First-principles data

compound & case & method & remark & total spin magnetic moment (q = 0) [Bohr magnetons] \\
\hline
regular O atom (as a self-trapping site) near the interface of SiO2 on the polar faces of 4H-SiC (model 3) & 1.0 Å into the amorphous SiO2 from interface 1, the Si face, (0001), of 4H-SiC against SiO2, at a site bonded to 2 Si & HSE06 & one site in one model & 0.00 \\